| Compound | Symmetry | Case | Theory | Remark | Result |
|---|---|---|---|---|---|
| a-SiO₂ functionalized with OH at 4.1 groups/nm² | - | O atom (in C2H6HfO2; bonded to C and Hf; accepting an H bond from O; one of 2 alike) of the adsorbed product of the step O-H* + O-Hf(OMe)3* → (O)2Hf(OMe)2* + MeOH (earlier: Hf(OMe)4 monomer binds at O-H and loses OMe as MeOH), 0.69 nm⁻² coverage | r2SCAN ΔSCF on r2SCAN+rVV10 geometries | its lab check passed, but had no case like this; one small patch, and a learned potential made the glass; the surface is metastable, as it has a lower form; the product may have lower forms | core-level O 1s binding energy (from the vacuum level of the adsorbate-free surface, calibrated to one measured line) 537.47 eV; core-level O 1s binding-energy shift (relative to the substrate's own line) -0.73 eV; initial-state part of the O 1s shift (relative to the substrate's own line) -0.44 eV; final-state (screening) part of the O 1s shift (relative to the substrate's own line) -0.29 eV |
| Ta(NH₂)(HI)I adsorbed on the nitrogen-terminated (101̄1) face of epsilon-phase TaN | - | - | rev-vdW-DF2 | some starts fell apart, so it may be short-lived | shortest bond from adsorbate Ta to surface N 2.01 Å; shortest bond from adsorbate Ta to surface Ta 2.74 Å; shortest bond from adsorbate I to surface Ta 3.01 Å; shortest bond from adsorbate N to surface Ta 2.21 Å; Ta-I bond length within the adsorbate 2.92 Å; I-H bond length within the adsorbate 1.69 Å |
| amorphous In-Ga-Zn oxide (In:Ga:Zn = 1:1:2) | - | In atom (bonded to 5 O and 1 H; to 5 O without the defect; 2.22 Å from the defect) at an O vacancy holding one H (charge +1; as H on metal; the missing O was bonded to 1 In, 1 Ga and 2 Zn; nearest metals Zn at 1.9 Å, Ga at 1.9 Å, In at 2.2 Å, Zn at 2.4 Å and In at 3.4 Å) | LAK on r2SCAN geometries | such values missed their lab check, which had only other elements; a learned potential made the glass | quadrupole coupling C_Q of ¹¹⁵In 297 MHz |
| the gas-phase reaction CH3C(O)OH + cyclo[OSiH2OSiH2OSiH2OSiH2] → CH3C(O)OSiH2OSiH2OSiH2OSiH2OH | - | second reactant: a molecular model of a siloxane ring of four Si; surface modeled: silica | ωB97M-V//ωB97X-D3(BJ) | not checked against measurements | activation enthalpy at 298 K (from separated reactants, singlet path) 43.4 kJ/mol |
| W | Im-3m | F migration by the interstitial mechanism | RPBE + harmonic transition-state theory on rescaled r2SCAN geometries and vibrations | not checked against measurements; most of the impurity would be trapped at vacancies, so a measured diffusivity would be lower | log10 of the diffusivity in m²/s (100 °C) -11.2; log10 of the diffusivity in m²/s (400 °C) -9.3; log10 of the diffusivity in m²/s (800 °C) -8.5; activation energy of diffusion (Arrhenius slope at 400 °C) 0.31 eV; log10 of the diffusion prefactor D0 in m²/s (400 °C) -7.0 |
| a free-standing (101) film of 6 cation layers cut from tetragonal (P42/nmc) Hf0.5Zr0.5O2 | - | indexed on a 3.6 × 3.6 × 5.2 Å cell, Hf and Zr in alternate planes, with 2 H2O taken up on each face per 45 Å² cell | one-shot HSE06 on r2SCAN+rVV10 orbitals and geometries | not checked against measurements; sensitive to the arrangement of H | change in ionisation energy from the bare film (from the bulk band edge, mean of both faces) -0.53 eV |
| Si(nPr)(OMe)3 adsorbed on Ru(0001), with a quarter layer of O in hcp hollows (2×2) | - | undissociated, 0.57 molecules/nm² | vdW-DF2 | not checked against measurements | adsorption energy (negative if bound) -1.02 eV |
| H₂(ads) → 2 H(ads) on Ir(111) with 15.5 preadsorbed Zn atoms per nm² | - | surface cell area 1.03 nm² | RPBE//rev-vdW-DF2 | only an estimate, as no saddle converged | activation barrier from the adsorbed reactant 1.74 eV; reverse activation barrier from the separately adsorbed products 0.66 eV; energy of the transition state relative to the gas-phase reactant 1.74 eV |